At the SOGGA level, a (100)-oriented TaTi3 surface [No. 44] (t_film = 5.6 Å) (remark: doubtful: it includes the strain energy of another functional's geometry) shows a surface formation energy of 2.3 J/m².
According to r2SCAN+rVV10, a (100)-oriented Ni2Si2Zr surface [No. 139] (t_film = 5.6 Å) has a surface formation energy of 2.6 J/m².
According to r2SCAN, a (11-20)-oriented CGe3Si6 surface [No. 160] (t_film = 5.6 Å) (remark: doubtful: the cells may differ in a second way, such as a distortion that only some of them made, so their differences needn't come from the stated change) has a surface formation energy of 1.0 J/m².
At the r2SCAN+rVV10 level, the (10-10) surface of CrRu3 [P63/mmc] (11.5 Å film) (remark: doubtful: the cells may be in different spin or electronic states, so their differences needn't come from the stated change) shows a surface formation energy of 3.1 J/m².
At the PBEsol level, a (110)-oriented CNTa2 surface [No. 36] (t_film = 12.4 Å) shows a surface formation energy of 3.1 J/m².
At the HSE12s level, the (100) surface of Fe4Pt2Pd3 [C2/m] (16.0 Å film) (remark: doubtful: it includes the strain energy of another functional's geometry) shows a surface formation energy of 1.6 J/m².
According to r2SCAN, a (001)-oriented N3Sr2V surface [No. 15] (t_film = 12.2 Å) has a surface formation energy of 1.0 J/m².
At the HSE06 level, a (010)-oriented Ca2GePd2 surface [No. 15] (t_film = 11.2 Å) (remark: doubtful: it includes the strain energy of another functional's geometry) shows a surface formation energy of 1.0 J/m².
According to EAM (force field), a (001)-oriented Fe3Pt4Ti2 surface [No. 12] (t_film = 7.7 Å) has a surface formation energy of 2.5 J/m².
At the r2SCAN level, the (11-20) surface of BaAuO2 [R-3m] (6.3 Å film) shows a surface formation energy of 0.4 J/m².
At the PET-OMat-S (machine-learned potential) level, a (11-20)-oriented Cu2Ni2Ru surface [No. 166] (t_film = 8.9 Å) shows a surface formation energy of 2.1 J/m².
At the r2SCAN level, the (11-20) surface of LaAuZnAs2 [P3m1] (4.3 Å film) shows a surface formation energy of 0.6 J/m².
At the vdW-DF2 level, a (110)-oriented half-Heusler MnRhSb surface (t_film = 10.6 Å) (remark: doubtful: it includes the strain energy of another functional's geometry) shows a surface formation energy of 0.9 J/m².
At the r2SCAN level, a (10-10)-oriented Cu3Ir surface [No. 194] (t_film = 4.5 Å) shows a surface formation energy of 1.7 J/m².
According to HSE06, the (100) surface of La2Rh2Pd [P4/mbm] (11.0 Å film) (remark: doubtful: it includes the strain energy of another functional's geometry) has a surface formation energy of 1.0 J/m².
According to r2SCAN, a (11-20)-oriented LuNaSe2 surface [No. 166] (t_film = 10.0 Å) has a surface formation energy of 0.8 J/m².
According to HSE06, the (010) surface of Pd3NiZn2 [Cmmm] (19.0 Å film) (remark: doubtful: it includes the strain energy of another functional's geometry) has a surface formation energy of 1.3 J/m².
At the r2SCAN level, a (11-20)-oriented CoNi3Pd surface [No. 160] (t_film = 6.3 Å) shows a surface formation energy of 2.1 J/m².
According to r2SCAN, the (10-10) surface of PdNi2 [P-3m1] (4.5 Å film) has a surface formation energy of 1.9 J/m².
According to SevenNet-l3i5 (machine-learned potential), a (100)-oriented Bi3La surface [No. 139] (t_film = 11.8 Å) has a surface formation energy of 0.5 J/m².
According to r2SCAN, a (11-20)-oriented Co4Ir3 surface [No. 166] (t_film = 6.6 Å) has a surface formation energy of 2.6 J/m².
According to HSE06, the (010) surface of La4RuAu [C2/c] (12.7 Å film) (remark: doubtful: it includes the strain energy of another functional's geometry) has a surface formation energy of 0.6 J/m².
According to EAM (force field), the (101) surface of Ti3MoCo2 [P4/mmm] (11.4 Å film) has a surface formation energy of 1.9 J/m².
At the r2SCAN+SOC level, the (10-10) surface of MgLaZn [P-62m] (6.4 Å film) (remark: doubtful: it includes the strain energy of another functional's geometry) shows a surface formation energy of 1.0 J/m².